First-principles data

monoclinic Sc$_{3}$In$_{2}$N$_{5}$ (C2/m, #12) / GGA-PBE / V/N 12 A^3/atom